DFT results

When a (10-10)-oriented surface of Mg3La3Pd2In in P-62m (d_slab = 6.5 Å) is calculated with r2SCAN+SOC (remark: doubtful: it includes the strain energy of another functional's geometry), the surface energy is 0.99 J/m2. We ran optB88-vdW on the (101) surface of Mg2Au3Bi in P4/mmm (12.7 Å film) (remark: doubtful: it includes the strain energy of another functional's geometry) and found that its surface energy is 1.03 J/m2. When a (010)-oriented surface of ordered In0.6Al0.4P0.6Sb0.4 in Cm (d_slab = 8.4 Å) is calculated with r2SCAN+rVV10+SOC (remark: doubtful: it includes the strain energy of another functional's geometry), the surface energy is 0.72 J/m2. We ran LDA on a (110)-oriented surface of ordered NaCl0.8Br0.2 in C2/m (d_slab = 15.1 Å) (remark: doubtful: it includes the strain energy of another functional's geometry) and found that its surface energy is 0.44 J/m2. We ran HISS on a (10-10)-oriented surface of zeta′-Au5Sn (d_slab = 8.8 Å) (remark: doubtful: it includes the strain energy of another functional's geometry) and found that its surface energy is 0.82 J/m2. We ran PBEsol on a (100)-oriented surface of LiCdPSe4 in I-4 (d_slab = 12.4 Å) and found that its surface energy is 0.24 J/m2. When the (100) surface of Cu3In in I4/mmm (9.5 Å film) is calculated with BEEF-vdW (remark: doubtful: it includes the strain energy of another functional's geometry), the surface energy is 1.06 J/m2. When a (100)-oriented surface of Ti2NbAl3 in Cmmm (d_slab = 9.9 Å) is calculated with optB86b-vdW (remark: doubtful: it includes the strain energy of another functional's geometry), the surface energy is 1.95 J/m2.